DFT results

r²SCAN+D3(BJ)-ATM gives rhombohedral K₅CuSb₂ [R3̄m] (+2.4% biaxial strain parallel to (0001)) an E_strain of 5.766 meV/atom and an average of the two in-plane principal stresses (tension taken as positive) of 1.053 GPa. PET-MAD-S 1.6 (machine-learned potential) gives InGa2AlSe6 [R3] a volume of 22.3 Å3/atom. Experimentally, MnPd2Ge (Fm-3m) has a saturation moment per atom of 0.8 μB (L21, spontaneous magnetisation at 4.2 or 5 K). DFT-PBEsol predicts that Heusler MnPd₂Ge has a magnetic moment per atom of 1.01 Bohr magnetons per atom. DFT (r2SCAN) gives Ti6AlSiC4 [P-6m2] a density of states N(E) averaged over approximately E_F ± 0.4 eV of 0.294 states/eV per atom. DFT (r2SCAN) predicts that RuBiFe2O6 [R3] (remark: doubtful: it includes the strain energy of another functional's geometry) has a formation enthalpy of -1.32 eV per atom. GFN1-xTB (tight binding) gives rhombohedral ordered InP₀.₂As₀.₈ [R3m] (shear strain of +3.38% between the [112̄0] and [11̄00] directions) an E_strain of 1.691 meV/atom and a shear stress component of 0.587 GPa. DFT (LDA) gives monoclinic TiV₃O₈ [Cm] a magnetic moment per atom of 0.25 Bohr magnetons per atom. DFT-PBEsol gives CPb3 [Pm] (-1.2% uniaxial strain along [100]) a unit-cell parameter a of 7.865 Å, a lattice parameter b of 3.554 Å, a c-axis lattice parameter of 12.18 Å, a volumetric mass density of 9.285 g cm⁻³, an avg. NN distance r_NN of 2.485 Å and a shortest C–neighbor distance in the first coordination shell of 1.286 Å.